DFT results

| Formula | Space group | System | Method | Remark | Result |
|---|---|---|---|---|---|
| Ag2HgSnSe2S2 | Fmm2 | electrons | HSE06 + SOC | - | highest power factor over relaxation time (300 K) 1.1 ×10¹⁰ W/(m K² s); highest power factor over relaxation time (600 K) 3.2 ×10¹⁰ W/(m K² s); highest power factor over relaxation time (900 K) 6.0 ×10¹⁰ W/(m K² s) |
| BaGe7P12 | R-3 | holes | r2SCAN + SOC | The undoped crystal's own electrons and holes change the coefficient by 10 μV/K or more up to 10¹⁸ per cm³ at 900 K, and the second set's often at heavier doping and lower temperature too. Those values hang on the gap, and on giving electrons and holes the same relaxation time. r2SCAN usually makes a gap too narrow. HSE06 gives these bands a gap of 1.62 eV | highest power factor over relaxation time (with a coefficient of at least 100 microvolt per K, 300 K) 9.9 ×10¹⁰ W/(m K² s) |
| Cu2InAlSe3S | P1 | holes | r2SCAN + SOC | The undoped crystal's own electrons and holes change the coefficient by 10 μV/K or more up to 10¹⁹ per cm³ at 900 K, and the second set's often at heavier doping and lower temperature too. Those values hang on the gap, and on giving electrons and holes the same relaxation time. r2SCAN usually makes a gap too narrow. HSE06 gives these bands a gap of 1.55 eV | highest power factor over relaxation time (300 K) 17 ×10¹⁰ W/(m K² s); highest power factor over relaxation time (600 K) 43 ×10¹⁰ W/(m K² s); highest power factor over relaxation time (900 K) 59 ×10¹⁰ W/(m K² s) |
| BaTaVO6 | P3 | electrons | HSE06 + SOC | The electrons are so heavy that they may hop rather than move in bands, which the calculation assumes | highest power factor over relaxation time (300 K) 8.6 ×10¹⁰ W/(m K² s); highest power factor over relaxation time (600 K) 8.1 ×10¹⁰ W/(m K² s); highest power factor over relaxation time (900 K) 7.1 ×10¹⁰ W/(m K² s) |
| m-lithium zirconium oxide | - | holes | HSE06 + SOC | - | highest power factor over relaxation time (300 K) 20 ×10¹⁰ W/(m K² s); highest power factor over relaxation time (600 K) 45 ×10¹⁰ W/(m K² s); highest power factor over relaxation time (900 K) 53 ×10¹⁰ W/(m K² s) |
| gunningite (ZnSO4·H2O) | - | electrons | r2SCAN + SOC | - | highest power factor over relaxation time (300 K) 2.9 ×10¹⁰ W/(m K² s); highest power factor over relaxation time (600 K) 8.2 ×10¹⁰ W/(m K² s); highest power factor over relaxation time (900 K) 15 ×10¹⁰ W/(m K² s) |
| HgGaSbTe | R3m | electrons | HSE06 + SOC | - | highest power factor over relaxation time (300 K) 1.1 ×10¹⁰ W/(m K² s); highest power factor over relaxation time (600 K) 6.2 ×10¹⁰ W/(m K² s); highest power factor over relaxation time (900 K) 18 ×10¹⁰ W/(m K² s) |
| Sr3Mg2Cu2Sb4 | P-3m1 | electrons | HSE06 + SOC | - | highest power factor over relaxation time (with a coefficient of at least 100 microvolt per K, 300 K) 12 ×10¹⁰ W/(m K² s) |
| La2AgP2O | C2/m | holes | HSE06 + SOC | - | highest power factor over relaxation time (300 K) 6.2 ×10¹⁰ W/(m K² s); highest power factor over relaxation time (600 K) 15 ×10¹⁰ W/(m K² s); highest power factor over relaxation time (900 K) 23 ×10¹⁰ W/(m K² s) |
| ScGaS3 | Pnma | electrons | HSE06 + SOC | - | highest power factor over relaxation time (with a coefficient of at least 100 microvolt per K, 300 K) 14 ×10¹⁰ W/(m K² s) |
| disodium hexahydroxoplatinate | P-3 | holes | HSE06 + SOC | The holes are so heavy that they may hop rather than move in bands, which the calculation assumes | highest power factor over relaxation time (300 K) 9.8 ×10¹⁰ W/(m K² s); highest power factor over relaxation time (600 K) 7.2 ×10¹⁰ W/(m K² s); highest power factor over relaxation time (900 K) 5.5 ×10¹⁰ W/(m K² s) |
| P2Te2O9 | Cc | electrons | r2SCAN + SOC | The electrons are so heavy that they may hop rather than move in bands, which the calculation assumes | highest power factor over relaxation time (300 K) 6.0 ×10¹⁰ W/(m K² s); highest power factor over relaxation time (600 K) 9.4 ×10¹⁰ W/(m K² s); highest power factor over relaxation time (900 K) 9.2 ×10¹⁰ W/(m K² s) |